At the HSE06 level, Ti on Hf's site next to a vacancy of O in HfSiO4 (I41/amd) (charge -1, spin 1/2, about Cs symmetry) shows a total spin-up minus spin-down population of the Hf atoms of 0.00 electrons, a total spin-up minus spin-down population of the O atoms of 0.06 electrons, a total spin-up minus spin-down population of the Si atoms of -0.01 electrons and a total spin-up minus spin-down population of the Ti atoms of 0.95 electrons.
According to r²SCAN molecular dynamics, one impact of a neutral 25 eV Ar atom on α-cristobalite SiO2(101) surface with 4.9 Cl atoms per nm² (incident along the normal, aimed at a point 0.1 Å from the highest Si atom, on a line that passes 0.79 Å from Cl 1.9 Å above the top and 0.10 Å from Si at the top, slab at 0 K, depths below the host's highest atom, negative above it) (remark: one trajectory, not a mean) has a slab kinetic energy at 1.2 fs of 0.00 eV, a slab kinetic energy at 7.1 fs of 0.00 eV, a slab kinetic energy at 13 fs of 0.01 eV, a slab kinetic energy at 19 fs of 0.56 eV, a slab kinetic energy at 24.3 fs of 4.39 eV and a slab kinetic energy at 29 fs of 10.44 eV.
At the HSE06 on r²SCAN geometries level, a Zn atom (bonded to 5 O at 1.95 to 2.22 Å) in In-Ga-Zn oxide (amorphous, 3:1:1 metal atomic ratio) (defect-free, quenched sample 7) (remark: such values missed their lab check; a learned potential made the glass; the sign means little, as η is near 1) shows an electric quadrupole interaction constant C_Q(⁶⁷Zn) of -17.5 MHz.
According to RPBE on r²SCAN+rVV10 geometries, one Cd atom on free-standing monolayer 1H-MoSe2 with one Se vacancy in the upper face (remark: the same calculation in r2SCAN+rVV10 missed its lab check) has an E_ads at the most favorable site, referenced to the isolated atom, positive for binding of -0.28 eV, an energy at the penetration transition state, referenced to the free atom of 5.08 eV, an energy change from an adatom on the pristine sheet to the most stable site of 0.12 eV and an ETS for penetration vs. adatom on the pristine sheet of 4.92 eV.
At the transition-state theory on RPBE with PBEsol's prefactor level, a single Mn adatom on Ir(110) (remark: the same calculation in r2SCAN+rVV10 missed its lab check on barriers) shows a rate constant k_hop(25 °C) per path, second easiest direction of 2.9e-07 s⁻¹, a rate constant k_hop(100 °C) per path, second easiest direction of 0.0020 s⁻¹, a rate constant k_hop(250 °C) per path, second easiest direction of 46 s⁻¹ and a rate constant k_hop(400 °C) per path, second easiest direction of 12000 s⁻¹.
At the PBEsol on HSE06 geometries level, aluminum at the hafnium position adjacent to tantalum at the hafnium position in ferroelectric orthorhombic HfO2 (charge -1, spin 1/2, about C1 symmetry, nucleus: O with 1 Ta at 2.11 Å and 3 Hf at 2.12 to 2.26 Å, 2.11 Å from the atom with the most spin) (remark: the electron may be partly the host's own) shows a ¹⁷O Fermi contact term of 1.76 MHz, an electron–nuclear dipolar coupling constant T for ¹⁷O (A∥ = A_iso + 2T) of -3.28 MHz and a local spin population from Voronoi analysis of 0.042 electrons.
At the r²SCAN level, silicon at the aluminum position adjacent to an oxygen vacancy in theta-Al2O3 (charge 0, at a 3-fold site of O, C1 symmetry) shows an interatomic distance d_Si–O from the defect Si, averaged over 3 adjacent O atoms of 1.732 Å and a net integrated spin magnetization of 1 μB.
At the r²SCAN level, nickel at the magnesium position in MgO (No. 225) (net spin 1 μB at charge +1 and 2 μB at charge 0) (remark: such values missed their lab check) shows an effective mode energy in charge state +1, one-dimensional +1/0 configuration coordinate of 59 meV, an E(q = 0, Req of q = +1) − E(q = 0, Req of q = 0) of 1.37 eV, a Huang–Rhys factor on the q = 0 potential energy surface, starting from the q = +1 structure of 20, an effective mode energy in charge state 0, one-dimensional +1/0 configuration coordinate of 63 meV and an emission FWHM at 0 K for electron capture in charge state +1 of 0.76 eV.
According to LC-ωPBE-D3(BJ)/SMD//B3LYP-D4, the Ge-Ge bond oxidation of Ge(OH)3-GeH3 (germanium cluster model) by peracetic acid with HF in aqueous solution (3 further explicit waters, etchant at 1 mol/L, its parts already together, multistep oxidation) (remark: this method missed its lab check) has a free energy of the pre-reaction complex with respect to the isolated reactants at 25 °C of 16.3 kJ mol⁻¹, a Gibbs free energy change at 25 °C from the separated reactants to transition state 1 (Ge-F bond-forming step) of 53.9 kJ mol⁻¹, a free energy of intermediate 1 (adduct) at 25 °C with respect to the separated reactants of 14.8 kJ mol⁻¹, a relative Gibbs energy of TS2 (3 H transfers, 25 °C, separated reactants = 0) of 63.7 kJ mol⁻¹, a ΔG(separated reactants → adduct Int2) at 25 °C of 58.9 kJ mol⁻¹ and a TS3 free energy referenced to the free reactants (Ge-O bond making, 25 °C) of 91.8 kJ mol⁻¹.
According to r²SCAN, (110) cleavage of CoAl (No. 221) (cut between atomic planes 1.99 Å apart, with Co and Al outermost on both sides) (remark: not checked against measurements; alternating moments, which are left out, would lower it) has an unrelaxed cleavage energy (total for both faces) of 5.07 J m-2, a critical cleavage stress σc for rigid separation of 38.1 GPa, an opening displacement at peak traction of 0.53 Å and a rigid decohesion energy per bond crossing the cleavage plane of 0.45 eV.
At the r²SCAN ΔSCF on r²SCAN+rVV10 geometries level, an O atom (in ClMoO2; bonded to Mo, and to Mo of the surface) of the adsorbed product of the step MoO2Cl2 → MoO2Cl* + Cl* on (110) surface of molybdenum with a 2×1 superstructure of oxygen in threefold hollows at half-monolayer coverage (coverage 0.89 per nm²) (remark: not checked against measurements; the product may have lower forms) shows a ΔBE(O 1s) vs. O bonded to Mo in MoO2Cl2(g) (adsorbate-free surface work function Φ added) of -3.17 eV, an O 1s BE shift, initial-state part (adsorbate-free surface WF added, reference: O bonded to Mo in gas-phase MoO2Cl2) of -0.16 eV and an O 1s BE shift due to final-state effects, referenced to O bound to Mo in MoO2Cl2 vapor (WF of the adsorbate-free surface added to the BE) of -3.01 eV.
At the r²SCAN+rVV10 level, Co_6 on single-layer MoTe2 (lowest form found, unreacted with the surface) (remark: this method missed its lab check; an atom lies within the surface; includes the cost of raising sunken adatoms to the surface; a larger cell may hold a lower, longer shape; rests on an intact structure that is metastable against reacting with the surface) shows a binding energy per atom relative to isolated adatoms (positive = bound) of -0.50 eV and an energy cost of splitting off one atom as an isolated adatom of -0.31 eV.
According to dielectric-dependent range-separated hybrid r²SCAN, freestanding 2H-WSe2 (monolayer, 4% biaxial tensile strain) with one adsorbed W atom (remark: the adatom has sunk in, nearly as a split interstitial; the same atoms are lower as another defect; such values missed their lab check) has an E(+1/0) - E_VBM of 0.49 eV, an E_CBM - E(+1/0) of 1.47 eV and a CTL (+1/0) w.r.t. vacuum of -5.36 eV.
At the r²SCAN level, Hf on Al's site in Ti2AlN (P63/mmc) shows a QTAIM atomic charge q(Hf) of -0.08 e, an atomic magnetic moment of hafnium of 0 μB, a defect relaxation volume of 5.9 Å^3, a d_min(Hf-Ti) of 2.86 Å and a d_min(Hf-Al) of 2.98 Å.
At the optB86b-vdW on r²SCAN geometries level, vacancy-assisted rhodium migration in OsAl (No. 221) (on Al's site, paired with a vacancy of Al) (remark: the same calculation in r2SCAN missed its lab check; a lower, disordered structure isn't counted; an upper bound) shows a diffusion activation energy at constant vacancy concentration of 3.37 eV.
According to PBEsol, migration of Sc atoms through the bulk aluminum lattice (remark: the same calculation in r2SCAN missed its lab check) has a migration energy of the Sc–vacancy pair on Al sites of 0.95 eV.
At the r²SCAN level, silicon at the yttrium position adjacent to an yttrium vacancy in cubic Y2O3 (charge -2, on the Y site with 6 O at 2.25 to 2.33 Å) (remark: such values missed their lab check, which had only other elements) shows an initial-state Y 3d core-level binding energy shift relative to the pristine crystal for an atom 4.0 Å from the defect center of -0.70 eV, an initial-state Y 3d core-level binding energy shift relative to the pristine crystal for an atom 4.6 Å from the defect center of -0.69 eV, an initial-state Y 3d core-level binding energy shift relative to the pristine crystal for an atom 4.8 Å from the defect center of -0.79 eV and an initial-state Y 3d core-level binding energy shift relative to the pristine crystal for an atom 4.9 Å from the defect center of -0.87 eV.
According to rev-vdW-DF2, the reaction Ti(CH3)Cl3* → Ti(CH2)Cl3* + H* on Al-terminated Al3Ti(110) precovered with 17.1 Al per nm² (1.4 nm² cell) (remark: this method missed its lab check on clean surfaces' barriers; the clean surface was searched harder than the layer; DFT didn't follow the whole path) has a ΔEa,app (covered − clean), with gas-phase reference states of 0.76 eV.
According to r²SCAN+rVV10, a bilayer of MoSiGeN4 (N-Si-N-Mo-N-Ge-N from the bottom) in AbBcBbA BcCaCcB stacking (sites lettered from the bottom, anions in capitals) (remark: not checked against measurements) has a valence band edge Ev at the zone centre relative to the vacuum above the top surface of -5.809 eV, a layer-projected weight of the valence band maximum (VBM) on layer 1 from the bottom of 2 %, a layer-projected weight of the valence band maximum (VBM) on layer 2 from the bottom of 98 %, a conduction band minimum at K relative to the top vacuum level of -4.759 eV, a share of the CBM partial charge density in layer 1 from the bottom of 100 % and a share of the CBM partial charge density in layer 2 from the bottom of 0.00 %.
According to harmonic transition-state theory on r²SCAN+rVV10//rev-vdW-DF2, the reaction Al(CH3)2Cl* → Al(CH3)Cl* + CH3* on Al-terminated θ-CuAl2(001) precovered with 2.2 Me-amd per nm² (1.83 nm² cell, Me-amd: N,N'-dimethylacetamidinate) (remark: the same calculation in rev-vdW-DF2 missed its lab check on clean surfaces' barriers; the layer rearranges into a lower form than its reference; the layer has a lower arrangement that the search missed; the barrier may be too high, as the path starts above the reactants' lowest state; counts from the reactant's rearranged layer; the top may be too high, as its layer is in a higher form than the reactant's; may be too fast, as any rise to the separated fragments isn't counted) has a 200 °C forward rate constant, log10(k/s⁻¹) of 2.3, a 300 °C forward rate constant, log10(k/s⁻¹) of 4.1 and a 400 °C forward rate constant, log10(k/s⁻¹) of 5.4.
At the r²SCAN-D4/SMD//B3LYP-D4 level, HCl-driven scission of the Ge–O bond of Ge(GeH3)2(OH)–OGeH3, a cluster model of native germanium oxide, in aqueous solution (3 further explicit waters, etchant at 1 mol/L, its parts already together, associative path) (remark: this method missed its lab check; the change with temperature is unreliable) shows a common logarithm of the transition-state theory (TST) rate per bond per second with 1 molar pre-associated etchant at 80 °C of 8.3.
At the r²SCAN on HSE06 geometries level, nitrogen at the oxygen position adjacent to tungsten at the hafnium position in ordered Hf0.5Zr0.5O2 (No. 7) (polar orthorhombic phase, Hf and Zr in alternate (001) planes, charge -1, spin 1, on the O site with 2 Hf and 2 Zr at a mean 2.19 Å, about C1 symmetry, nucleus: Zr with 7 O at 2.04 to 2.25 Å, 3.44 Å from the atom with the most spin) shows a local spin population from Voronoi analysis of 0.007 electrons.
At the PBEsol on HSE06 geometries level, chlorine at the oxygen position adjacent to interstitial oxygen in monoclinic ZrO2 (charge -2, spin 1/2, on the O site with 3 Zr at a mean 2.09 Å, about C1 symmetry, nucleus: Zr with 7 O at 2.06 to 2.28 Å, 3.15 Å from the atom with the most spin) (remark: not checked against measurements) shows an e²qQ/h (⁹¹Zr) of -12.0 MHz.
According to r²SCAN, a Ga atom (bonded to 4 O; 3.33 Å from the defect) at an O vacancy holding one H (charge +1; as H on metal; the missing O was bonded to 3 Ga and 1 Zn; nearest metals Ga at 1.8 Å, Ga at 2.0 Å, Ga at 2.4 Å, Zn at 2.6 Å and Ga at 3.6 Å) in In-Ga-Zn oxide (amorphous, 1:4:1 metal atomic ratio) (remark: not checked against measurements; a learned potential made the glass; without the cell's charged background, about 0.2 eV higher per unit of positive charge; with the core hole its sign may differ) has an initial-state Ga 1s core-level binding energy shift relative to the Ga average in the defect-free film of -0.42 eV and an initial-state contribution to the Ga 1s binding energy shift, referenced to the same atom with no defect present of 0.09 eV.